DFT results

hexagonal Bi2Ge2Te5 (space group P-3m1), gap: HSE06, wavelength: 193, thickness: 500 by r2SCAN+D4 => theoretical Kane energy parameter of the lowest vertical band-to-band transition 7.18 eV
zinc-blende CdS (space group F-43m) by DFT-r2SCAN => dh 0.0 pC/N, highest piezoelectric charge constant in shear 11.4 pC/N, k²_max (thickness-shear mode) 4.0 %, figure of merit for sensing in a substrate-clamped film 3.99 GV/m